First-principles data

Crystal  Space group  Method  Remark  Energy relative to the composition-weighted average of In2Ga2P3As and In2Al2P3As in their Cmm2 forms [meV per atom]
monoclinic ordered In0.5Al0.25Ga0.25P0.75As0.25  Cm  revPBE  doubtful: it includes the strain energy of another functional's geometry  0.998